With r2SCAN, we obtain for LiAl3O2N2 (P-3m1) a calculated energy gap of 3.86 eV.

Calculations on LiSrScAs2 (I-4m2) with HSE06 yield a calculated energy gap of 0.87 eV.

Calculations on Cs2AgYI6 (Fm-3m) with r2SCAN yield a calculated energy gap of 3.11 eV.

Calculations on Na3AlAs2 (Ibam) with DD-r2SCANH with spin-orbit coupling yield a calculated energy gap of 2.16 eV.

Calculations on ZrGa4 (I4/mmm) (no spin) with PBE yield a calculated energy gap of 0.00 eV.

With HSE06, we obtain for CsSrH3 (Pm-3m) a calculated energy gap of 3.85 eV.

With DD-r2SCANH, we obtain for Na2Mg(CO3)2 (R-3) a calculated energy gap of 9.56 eV.

Experimentally, CuGaTe2 (chalcopyrite, I-42d) has a band gap of 1.2 eV (300 K). Calculations on CuGaTe2 (Pna2_1) with HSE06 yield a calculated energy gap of 1.39 eV.

With r2SCAN+rVV10, we obtain for Rb2Mn3Te4 (Ccce) a calculated energy gap of 1.71 eV.

Calculations on TbMnWO6 (P2_1/c) with r2SCAN+U (remark: 4f levels left out) yield a calculated energy gap of 1.29 eV.

Calculations on Sr3Ho4O9 (R3) with HSE06 (remark: 4f levels left out) yield a calculated energy gap of 5.17 eV.

With HSE06, we obtain for K3La3Te2S4 (P-3m1) a calculated energy gap of 2.15 eV.

Calculations on Na4FeO5 (P-1) with r2SCAN+U yield a calculated energy gap of 0.99 eV.

With r2SCAN, we obtain for Ba4Ta2O9 (P6_3/mmc) a calculated energy gap of 4.13 eV.

Calculations on Os2TlP2 (I4/mmm) with r2SCAN+rVV10 yield a calculated energy gap of 0.00 eV.

With PBE, we obtain for GdOs2B2 (Fddd) a calculated energy gap of 0.00 eV.

Calculations on Mo2NH (Imma) with r2SCAN yield a calculated energy gap of 0.00 eV.

With r2SCAN, we obtain for Ti3Te (Pm-3n) (non-spin-polarized) a calculated energy gap of 0.00 eV.

With HSEsol, we obtain for BaPb2F6 (P-62m) a calculated energy gap of 4.31 eV.

Calculations on TiNb2Br7 (I4/mmm) with HSE06 yield a calculated energy gap of 0.84 eV.

Calculations on HgCd2O3 (C2/m) with r2SCAN yield a calculated energy gap of 0.46 eV.

With PBE, we obtain for Li3FeP2 (Pn-3m) a calculated energy gap of 0.34 eV.

Calculations on tetragonal perovskite KMnF3 (I4/mcm) with HSE06 yield a calculated energy gap of 5.21 eV.

Calculations on Cs2SrCaBi2 (P-4m2) with r2SCAN+rVV10 yield a calculated energy gap of 1.44 eV.